{"compound": "CGe2Pb", "space_group": "P3m1", "system": "biaxially strained by -3% in the (0001) plane, cell otherwise fixed", "method": "rev-vdW-DF2", "theoretical energy gap [eV]": 0.00}
{"compound": "FeNi3", "space_group": "C2/m", "system": "biaxially strained by +1% in the (001) plane, cell otherwise fixed", "expt.": "unstrained FeNi3 (Cu3Au type, Pm-3m): saturation moment per atom 1.2 μB (0 K, ordered state)", "method": "DFT-PBE", "remark": "doubtful", "net magnetization [μB/atom]": 1.15}
{"compound": "Br2Cs2F4Zr", "space_group": "P4/mmm", "method": "DFT-PBEsol", "V/N [A^3/atom]": 25.4}
{"compound": "Al5InWO12", "space_group": "P1", "method": "DFT-PBE", "length of lattice vector a [Å]": 5.658, "unit-cell parameter b [Å]": 5.793, "c lattice constant [Å]": 6.050, "ρ [g/cm³]": 5.493, "mean distance to the closest neighbouring atom [Å]": 1.895}